1. monolayer of HfOI2 isostructural with NbOI2, relaxed from a polar start: r2SCAN+rVV10 (remark: not checked against measurements; it has no polar well) out-of-plane distance Δz between the two surface atomic planes 4.15 Å
2. H interstitial in amorphous In-Ga-Sn-Zn-O with atomic ratio In:Ga:Sn:Zn = 2:1:1:2, mean over sites: HSE06 (relaxed in HSE06) (remark: a learned potential made the glass; not checked against measurements; leaves out levels buried in the valence band, so may be too shallow; some of its traps are shallow in r2SCAN, and may ionise in a larger cell) occupied defect-level position referred to E_CBM (Kohn-Sham), q = -1, as a hydroxyl beside two trapped electrons -0.88 eV
3. polar o-Hf0.5Zr0.5O2 with 6.25% of the cations replaced by Sn, (001) film at 0% biaxial strain, one quasi-random Hf15Zr15Sn2O64 cell, uniform polarization reversal with oxygen crossing the cation planes, through Pbcm: r2SCAN+rVV10 (remark: this method missed its lab check; real films switch at far lower fields) intrinsic coercive field for forward switching, from the steepest slope of the energy path 15.3 MV/cm, intrinsic coercive field from the maximum slope of the switching path, backward 15.3 MV/cm
4. a Si dangling bond (backed by two Si and one O) near the interface of SiO2 on Si(001), 1.2 Å into the Si from interface 1, total charge 0, reaction: Si• + H2 → Si-H + H: RPBE (remark: one path at one site in one model; the same calculation in HSE06 missed its lab check) reaction energy for infinitely separated reactants and products 1.11 eV